| Crystal | Space group | System | Theory | Remark | net spin magnetisation per cell [μB] | Highest spin moment of any atom [μB] |
|---|---|---|---|---|---|---|
| rhombohedral Fe2TlSnO6 | R3, no. 146 | Ru_Fe center (site 2 of 2), substitution level 1/8 | hybrid DFT (HSE06) | doubtful | 4.004 | 4.140 |